Computed values

PBEsol ΔSCF on r2SCAN+rVV10 geometries gives a C atom (in CH4Al; bonded to 3 H and Al) of the adsorbed product of the step O-AlMe(OiPr)* → O-AlHMe* + Me2C=O (earlier: AlMe2(OiPr) monomer binds at O-H and loses Me as CH4) on α-cristobalite SiO<sub>2</sub>(101) slab with single (Q3) silanols at a coverage of 4.9 nm⁻² (adsorption density 0.61 nm⁻²) (remark: not checked against measurements; the product may have lower forms) a core-level C 1s binding-energy shift (relative to C bonded to 3 H and Al in gaseous AlMe2(OiPr)) of -0.66 eV.